Crystal & Case & Theory & Remark & Change in the vacuum energy level from the adsorbate-free to the adsorbate-covered surface [eV] \\
\hline
α-cristobalite SiO2(101) with 4.9 single silanols per nm² & reacted Hf(OEt)4 (turned into C8H21HfO4 (with H from the slab, on O)), coverage 0.61 per nm² & r2SCAN on r2SCAN+rVV10 geometries & other products may be lower & -0.29 \\